polar orthorhombic ZrO₂ (space group 29) with cation-site Ba at 3.12% and compensating O vacancies on 1.56% of the O sublattice, (001) film at -2% biaxial strain, one quasi-random Zr31BaO63 cell | r2SCAN+rVV10 | theoretical density: 6.191 g/cc | effective polar vibrational mode frequency: 317 1/cm
solid Ti(C10H18P3)2 (C10H18P3 has SMILES CC(C)(C)c1p[p-]c(C(C)(C)C)p1), molecular crystal, space group C2221, 2 formula units per primitive cell, an ordered model of a disordered crystal | rev-vdW-DF2 | crystal density: 1.349 g/cc | shortest lattice parameter: 11.392 angstrom | intermediate lattice parameter: 13.768 angstrom | max(a, b, c): 16.019 angstrom
wurtzite ZnO alloyed with Be at 16.7% of the cation sites, stress-free, one quasi-random Zn40Be8O48 cell | r2SCAN+rVV10 | theoretical density: 5.571 g/cc | effective polar phonon frequency normal to the c axis: 438 1/cm | effective polar-mode frequency along the c-axis: 416 1/cm
solid Ga2(C7H13N2)2(Me)4 (C7H13N2 has SMILES CC(C)[N-]C1=NCCC1), molecular crystal, space group P21/c, 2 formula units per primitive cell, hypothetical packing copied from the Al analogue | rev-vdW-DF2 | crystal density: 1.406 g/cc | unique-axis lattice constant: 8.364 angstrom | lowest optical phonon frequency at q = 0: 32 1/cm